Computed values

Compound; Space group; Functional; Calculated E_onset − E_g [eV]; Threshold energy for direct absorption of 10 per micrometer [eV]; Direct absorption coefficient at 589 nm [per μm]; Theoretical maximum power conversion efficiency of a 0.5 μm thick solar cell from direct absorption [%]
rhombohedral ordered Hg0.5Cd0.5F3; R-3; r2SCAN shifted to the HSE06 gap; 0.01; 2.25; 0.00; 16.6
tetragonal copper manganese titanium sulfide Cu2MnTiS4; I-42m; r2SCAN shifted to the HSE06 gap; 0.10; 2.30; 2.0; 21.7
monoclinic calcium uranium scandium phosphide Ca3USc2P6; C2/m; r2SCAN shifted to the HSE06 gap with spin–orbit coupling; 0.13; 1.71; 33; 29.9
orthorhombic cesium copper niobium telluride CsCu2NbTe4; Pna21; r2SCAN+rVV10 shifted to the HSE06 gap; 0.27; 2.26; 3.9; 21.4
triclinic C8H5NO2; P-1; r2SCAN+rVV10 shifted to the HSE06 gap; 0.10; 3.26; 0.00; 2.9
trigonal Ir(SH)Se; P3m1; r2SCAN+rVV10 shifted to the HSE06 gap; 0.27; 2.80; 0.00; 8.9
monoclinic gallium protactinium iodide GaPaI6; C2/m; r2SCAN+rVV10 shifted to the HSE06 gap; 0.43; 2.40; 0.39; 15.9
rhombohedral HgMo(SO4)2; R-3; r2SCAN+U shifted to the HSE06 gap; 0.02; 1.27; 7.6; 22.5